Compound & Symmetry & System & Method & Remark & Result \\
\hline
ScHf$_{3}$Al$_{12}$ & P4mm, #99 & - & r2SCAN & - & E$_{f}$ -0.45 eV atom⁻¹ \\
In3Ga5Se8 & - & sheet, +1% biaxial strain in its plane & LDA & doubtful & reciprocal of the direction-averaged inverse hole effective mass 3.607 m₀ \\